Simulation summary

PBEsol+DMFT predicts that Ta5Ti3 (P4/mmm) has a max. long-lived d moment (PM state) of 0.296 μB, a maximum instantaneous local moment of a d shell of 1.638 μB and a mass enhancement factor of 1.109.
PBEsol+DMFT predicts that Co4CuRuAl2 (Cmmm, #65) has a max. long-lived d moment (PM state) of 0.460 μB, a maximum instantaneous local moment of a d shell of 1.521 μB and a mass enhancement factor of 1.734.
PBEsol+DMFT predicts that ZrTi5Sn2O (Cm, #8) has a max. long-lived d moment (PM state) of 0.312 μB, a maximum instantaneous local moment of a d shell of 1.670 μB and a mass enhancement factor of 1.321.
PBEsol+DMFT predicts that Ni6ZnGe (P-6m2, #187) (lattice fixed to that of Ni6ZnSn) has a max. long-lived d moment (PM state) of 0.197 μB, a maximum instantaneous local moment of a d shell of 1.008 μB and a mass enhancement factor of 1.906.
PBEsol+DMFT gives TaNi2 (Fd-3m, #227) a max. long-lived d moment (PM state) of 0.084 μB, a maximum instantaneous local moment of a d shell of 1.060 μB and a mass enhancement factor of 1.202.
PBEsol+DMFT predicts that Co4Pt5Cu (P4/mmm, #123) (+3% isotropic strain within the (001) plane) has a max. long-lived d moment (PM state) of 1.505 μB, a maximum instantaneous local moment of a d shell of 1.882 μB and a mass enhancement factor of 3.383.
PBEsol+DMFT predicts that CaPdCl4 (I4/mcm, #140) has a max. long-lived d moment (PM state) of 0.022 μB and a maximum instantaneous local moment of a d shell of 0.804 μB.
PBEsol+DMFT predicts that TiRhCoCd (F-43m, #216) has a max. long-lived d moment (PM state) of 0.146 μB, a maximum instantaneous local moment of a d shell of 1.594 μB and a mass enhancement factor of 1.324.
PBEsol+DMFT predicts that Ti3PtO (Pm-3m, #221) has a max. long-lived d moment (PM state) of 0.249 μB, a maximum instantaneous local moment of a d shell of 1.602 μB and a mass enhancement factor of 1.335.
PBEsol+DMFT gives TiIrRhCd (F-43m, #216) a max. long-lived d moment (PM state) of 0.031 μB, a maximum instantaneous local moment of a d shell of 1.544 μB and a mass enhancement factor of 1.102.
PBEsol+DMFT predicts that Zr3TiAs4 (P3m1) has a max. long-lived d moment (PM state) of 0.092 μB, a maximum instantaneous local moment of a d shell of 1.616 μB and a mass enhancement factor of 1.074.
PBEsol+DMFT gives Nb2Ru3 (I4/mmm, #139) a max. long-lived d moment (PM state) of 0.152 μB, a maximum instantaneous local moment of a d shell of 1.692 μB and a mass enhancement factor of 1.199.
PBEsol+DMFT gives Co6PtGe4 (P3m1, #156) a max. long-lived d moment (PM state) of 0.903 μB, a maximum instantaneous local moment of a d shell of 1.622 μB and a mass enhancement factor of 1.803.
PBEsol+DMFT gives AgCrP2S6 (P2/c) (-1.2% uniaxial strain along [001]) (remark: not the ground state) a max. long-lived d moment (PM state) of 3.127 μB and a maximum instantaneous local moment of a d shell of 3.337 μB.
PBEsol+DMFT predicts that CdCoOS (P4/nmm, #129) has a max. long-lived d moment (PM state) of 2.739 μB and a maximum instantaneous local moment of a d shell of 2.786 μB.
PBEsol+DMFT predicts that LuMn2Sn2 (I4/mmm, #139) ((100) biaxial strain, ε_∥ = -4.5%, ε_⊥ = 0) (remark: not the ground state) has a max. long-lived d moment (PM state) of 2.661 μB and a maximum instantaneous local moment of a d shell of 3.049 μB.